DFT results

Crystal	Symmetry	System	experimental value	Method	Remark	Calculated band gap [eV]
Cd2Be2Se3S	Cm, #8	constrained to the Be2Zn2Se3S lattice	-	DD-r2SCANH	-	3.5
In3Zn3Co3Zr2Hf	Imm2, #44	-	-	TM	doubtful: the cell isn't fully relaxed	0.0
SbTeI	P3m1	-	SbTeI (phase not stated): optical gap = 1.25 eV (along c, E parallel to c)	HSE06+D3(BJ)	-	1.1
Fr2KYBr6	Fm-3m	-	-	MS1	-	5.0
Au4Ag2Mg3Ca3	Cm, #8	-	-	GGA-PBEsol	-	0.0
α-tin(II) oxide	P4/nmm, #129	under uniaxial strain of -3% in the [110] direction	unstrained SnO (P4/nmm): band gap = 0.7 eV	v2-sregTM	-	0.0
ordered In0.4Sc0.6N	C2/m, #12	constrained to the Y2Sc3N5 lattice	-	r2SCAN+rVV10	-	1.5
15R-carborundum	-	(11-20) biaxial strain, ε_∥ = +1.6%, ε_⊥ = 0	unstrained SiC (15R, R3m): band gap = 2.99 eV	r2SCAN+D3(BJ)	-	2.2
PtNi	R-3m, #166	-	Pt0.5Ni0.5 (alloy, disordered fcc, Fm-3m): band gap = 0 eV (a metal, no gap)	HSE06 hybrid DFT	-	0.0
rubidium bisulfide	Cmc2_1, #36	pressurized to 3 GPa	-	HSE06 hybrid DFT	-	4.9
MgAlAsO	Pca21	-	-	DD-r2SCANH	-	2.7
WTa2CB2	Amm2, #38	-	-	HISS+SOC	-	0.0